Calculated properties

Within rev-vdW-DF2//r2SCAN+rVV10, the ligand transfer F* + BBr3 → Br* + BFBr2, which hands Br to a top In atom (originally bonded to 6 F) on (01$\bar{1}$2)-oriented InF$_3$ surface (1.17 nm² cell) (remark: r2SCAN+rVV10 missed its lab check on barriers; a more strongly bound state lies off this path; includes a rearrangement after desorption; no saddle was found) is found to have an overall activation energy with desorption included, taken as the largest climb from any state to a later one of 0.34 eV.